Formula	Space group	System	Method	Remark	Result
gas-phase dissociative ionization e⁻ + Se(NEtMe)2 → Se(NEtMe)⁺ + NEtMe + 2 e⁻	-	-	PBE0-D3(BJ)//ωB97X-D3(BJ)	not checked against measurements	Eth (thermochemical, 0 K) 9.30 eV
O vacancy with added OH near the interface of SiO2 on Si(001) (model 2)	-	Si side of interface 1, d = 0.8 Å	HISS	one site in one model; one charge is only metastable; a lower structure may be missing; the same calculation in HSE06 missed its lab check	+1/0 CTL with respect to the VBM of Si 1.58 eV; +1/-1 CTL with respect to the VBM of Si 1.42 eV
a-InGaZnO (In:Ga:Zn = 3:1:2)	-	O atom (bonded to 3 In and 1 Ga; 3.22 Å from the defect) at an O vacancy holding two H (charge +2; as one H on metal and a hydroxyl; the missing O was bonded to 1 In and 2 Zn; nearest metals Zn at 1.9 Å, Zn at 2.0 Å, In at 2.1 Å, In at 3.3 Å and Ga at 3.4 Å)	LAK on r2SCAN geometries	such values missed their lab check; a learned potential made the glass; the sign means little, as η is near 1	¹⁷O QCC (C_Q) 2.40 MHz
Al-terminated D0₂₃-ZrAl₃(110) with adsorbed Al(CH₃CH(CH₂)CH₃)Br₂	-	-	detailed balance with unit sticking on optB88-vdW//rev-vdW-DF2	the same calculation in rev-vdW-DF2 missed its lab check on binding energies	log10 of the thermal desorption rate constant k_des in s⁻¹ at 200 °C -4.8; log10 of the thermal desorption rate constant k_des in s⁻¹ at 300 °C -0.9; log10 of the thermal desorption rate constant k_des in s⁻¹ at 400 °C 1.9
bare monoclinic-phase ZrO₂ (-111) substrate	-	O atom (bonded to 2 H, and to Zr of the surface; donating an H bond to O) of intact adsorbed H2O, adsorbed at a surface density of 0.75 × 10¹⁴ per cm²	r2SCAN ΔSCF on r2SCAN+rVV10 geometries	not checked against measurements; at best metastable, as a reacted form is lower	O 1s BE shift from O with 2 bonded H neighbors in H₂O vapor -1.70 eV; initial-state contribution to the oxygen 1s chemical shift from oxygen with 2 bonded hydrogen neighbours in H₂O vapour 1.02 eV; final-state effect on the O 1s core-electron binding energy shift from O bonded to 2 H in gaseous H₂O -2.72 eV
the reaction Al(CH3CH(CH2)CH3)3* → Al(CH3CH(CH2)CH3)2* + CH3CH(CH2)CH3* on Al/Ni-terminated NiAl(110) precovered with 1.8 CH2CHCH2 per nm²	-	1.64 nm² cell	harmonic transition-state theory on r2SCAN+rVV10//rev-vdW-DF2	the same calculation in rev-vdW-DF2 missed its lab check on clean surfaces' barriers; the barrier may be too high, as the path starts above the reactants' lowest state; the saddle has no imaginary mode on a rigid slab; the layer rearranges into a higher form than its reference, and a lower one may exist; any barrier to entering the layer is left out; may be too fast, as any rise to the separated fragments isn't counted	log10 of the reactive sticking coefficient at 300 °C, neglecting site blocking by the layer 0.0
In-Ga-O in the amorphous phase (In:Ga at. ratio 1:5)	-	O atom (bonded to 1 In and 2 Ga; 3.50 Å from the defect) at an O vacancy (charge +2; the missing O was bonded to 1 In and 2 Ga; nearest metals Ga at 2.4 Å, Ga at 2.6 Å, In at 2.6 Å, In at 3.0 Å and Ga at 3.1 Å)	LAK on r2SCAN geometries	such values missed their lab check; a learned potential made the glass; includes a lasting rearrangement of the glass	¹⁷O QCC (C_Q) 5.24 MHz
cubic GaP	-	magnesium–silicon defect pair (MgGa–SiGa), charge 0, Cs symmetry, local vibrational mode: the highest of 4 found about its light atoms, mainly a stretch of P-Si	PBEsol at r2SCAN's lattice	-	harmonic frequency calculated in the 64-atom host supercell with one k-point 470 1/cm
a-SiO₂ surface at a coverage of 4.1 OH/nm²	-	band of the symmetric Si-Cl stretch of Cl bonded to Si (one mode per cell) at the reacting site after the step O-H* + SiCl4 → O-SiCl3* + HCl, cell area 1.5 nm²	GGA-PBEsol	one small patch, and a learned potential made the glass; another conformer than in r2SCAN+rVV10; the product may have lower forms	average bond length for the stretching mode 2.036 Å
CaF2	Fm-3m	Mg migration by the vacancy mechanism, path: the lowest for long-range travel, on Ca's site, paired with a vacancy of Ca, charge -2	HSE	not checked against measurements	diffusion barrier 1.56 eV; pressure derivative of the migration barrier, dE_m/dP 13.3 Å3; dE_m/dε for in-plane biaxial strain, (001) plane (ε > 0 in tension, min. over orientations) -170 meV/%; strain derivative of the migration barrier for biaxial strain in the (001) plane (tensile positive), maximum over orientations -20 meV/%; smallest signed change in migration barrier per unit tensile strain over all orientations, uniaxial stress along [110] -81 meV/%; max. dE_m/dε over orientations (uniaxial stress ∥ [110], tensile ε > 0) 70 meV/%
NaCl-type Al₀.₆₇Sc₀.₃₃N with 4.17% Zn and 4.17% Hf substitution on the cation sublattice	-	cell and ions relaxed to zero stress, single Al₂₈Sc₁₆Hf₂Zn₂N₄₈ SQS cell	r²SCAN	the same calculation in r2SCAN+rVV10 missed its lab check	energy above the wurtzite phase 138.2 meV per formula unit
hydrogenated amorphous silicon carbide (SiC:H) with 42% H (modelled as Si40C44H60)	-	one He atom, at one cell's bottleneck, in a ring of 13 Si and 13 C atoms, centred 1.23 Å from the nearest atom of the undisturbed glass, closest contact He to H 1.78 Å	r2SCAN on r2SCAN+rVV10 geometries	not checked against measurements; the glass is a bond-switching model	energy barrier for permeation from the gas phase to the highest saddle point on the most favourable path through the glass 0.64 eV; Ea for diffusion (highest transition state on the easiest route through the glass vs. the most stable site) 0.61 eV
HF/H₃O⁺ attack on the Si-N bond of Si(NH₂)₂-NH in the cyclic Si3N4 model cluster Si(NH₂)₂NH(SiH₂NH)₃ in aqueous solution	-	3 additional explicit water molecules, 1 M preassociated etchant, associative pathway	r2SCAN-D4/SMD//B3LYP-D4	this method missed its lab check; another path, with a much lower barrier, may be taken instead; ωB97M-V's Si-N barriers are far below those from measured etch rates	maximum Gibbs energy rise from the reactants or any minimum to a later transition state at 25 °C 40.9 kJ/mol; log10 of the pseudo-first-order Eyring rate constant per bond in s⁻¹ at 25 °C and 1 mol/L preassociated etchant 5.6
Ga-Zn-O in the amorphous phase (Ga:Zn at. ratio 5:1)	-	O vacancy holding one H (charge 0; as H on metal; the missing O was bonded to 2 Ga and 1 Zn; nearest metals Ga at 1.8 Å, Zn at 2.0 Å, Ga at 2.2 Å, Ga at 2.6 Å and Ga at 2.8 Å)	HSE06 on r2SCAN geometries	not checked against measurements; a learned potential made the glass; it may ionize in a larger cell; this form is never the stable one in HSE06	overall ESR hyperfine broadening from In, Ga and H nuclei (standard deviation σ) 74.3 mT; second-moment width √M2 of the full In, Ga and H ESR hyperfine envelope omitting the nucleus with the largest share of M2 19.3 mT; PR_spin (fraction of cell, ≈170 atoms) 0.039
In-Ga-O in the amorphous phase (In:Ga at. ratio 1:2)	-	O atom (bonded to 1 In and 2 Ga; to 1 In and 3 Ga without the defect; 3.33 Å from the defect) at an O vacancy holding one H (charge -1; as H on metal; the missing O was bonded to 2 In and 1 Ga; nearest metals In at 1.6 Å, Ga at 1.8 Å, In at 2.5 Å, Ga at 3.1 Å and Ga at 3.3 Å)	LAK on r2SCAN geometries	such values missed their lab check; a learned potential made the glass; metals trap two of the electrons, and in HSE06 such forms are almost never as stable as charge +1	¹⁷O QCC (C_Q) 3.23 MHz
pristine Al(111) slab	-	band of the torsion of CH3 bonded to N (3 modes per cell) at the reacting site after the step Hf(NMe2)4 → Hf(NMe2)3* + NMe2*, cell area 1.1 nm²	r2SCAN+rVV10	not checked against measurements; the product may have lower forms	infrared band strength per cell for out-of-plane polarisation 4.8 km/mol